First-principles data

Crystal & Space group & Case & Functional & Result \\
\hline
K$_{5}$ScO$_{4}$ & #59 & - & r2SCAN+rVV10 & volume 20.4 Å³/atom \\
InSbTe$_{2}$(01-15) surface & #160 & - & r2SCAN+rVV10 & surface energy 0.32 J/m2 \\
Y$_{7}$Al$_{24}$NbO$_{48}$ & #1 & - & r²SCAN & calculated band gap 1.48 eV \\
Zr$_{15}$GeO$_{32}$ & #1 & - & HSE06 & calculated band gap 5.20 eV \\
Hf$_{2}$CAs(10-12) surface & #194 & - & PBEsol & work function 3.66 eV \\
In$_{11}$W$_{12}$BO$_{48}$ & #35 & - & r2SCAN+U & volume 12.0 Å³/atom \\
Al$_{2}$BiAs & #115 & - & HSE06 & calculated least direct gap 0.79 eV \\
CaGd$_{2}$Te$_{4}$ & #12 & - & r2SCAN+rVV10 & net moment 0.00 μB/atom \\
ScIn$_{2}$Se$_{4}$ & #166 & - & optB86b-vdW & exfoliation energy 23.0 meV/Å² \\
Fe$_{8}$Co$_{2}$Si & #12 & - & r²SCAN & bulk modulus 181 GPa \\
ZnAlPS & #160 & - & QSGW with the vertex & band gap by QSGW with the vertex 3.46 eV; least direct gap by QSGW with the vertex 3.50 eV \\
Cu$_{4}$In & #74 & - & r²SCAN & elongation of the equilibrium shape 1.03; flatness of the equilibrium shape 1.05; share of the equilibrium shape on its main form of face 28 %; mean surface energy of the equilibrium shape 1.28 J/m²; formation energy of a 5 nm particle 0.150 eV per atom; sphericity of the equilibrium shape 0.96 \\
La27MnIr17 & P1 & (100) surface & r²SCAN & surface energy 0.82 J/m2 \\
MgZn$_{3}$Se$_{4}$ & #121 & - & HSE06 & calculated least direct gap 2.62 eV; calculated band gap with spin-orbit coupling 2.48 eV; density 4.65 g/cm³; energy above competing phases 10 meV/atom \\
TaFeSi2 & Immm & (112) surface & r²SCAN & surface energy 2.27 J/m2 \\
Ba$_{2}$YInSe$_{5}$ & #36 & neutral selenium vacancy defect (VSe) & r2SCANh & change of the net moment by a vacancy 0.00 μB \\